Calculated properties

formula; space group; case; theory; result
Ti2InSb3; P-4m2; -; LDA (VWN); electronic DOS in a window of about ±0.2 eV centered on the Fermi energy 0.569 states/eV per atom
hexagonal LaIrSb; P63/mmc, no. 194; -; r2SCAN+rVV10; electronic DOS in a window of about ±0.2 eV centered on the Fermi energy 0.958 states/eV per atom
orthorhombic CaLaIn4; Imm2, no. 44; -3% uniaxial strain along [100], other dimensions held; r2SCAN+D3(BJ)-ATM; "electronic DOS in a window of about ±0.2 eV centered on the Fermi energy 0.489 states/eV per atom; elastic strain energy 8.301 meV atom⁻¹; applied uniaxial stress (σ > 0 for tension) -3.316 GPa"
monoclinic La2Ag3Al; Cm, no. 8; -; DFT (r2SCAN); "electronic DOS in a window of about ±0.2 eV centered on the Fermi energy 0.700 states/eV per atom; directionally averaged bare plasma frequency 2.827 eV; orientation-averaged ρλ product 24.05 10⁻¹⁶ Ω m²"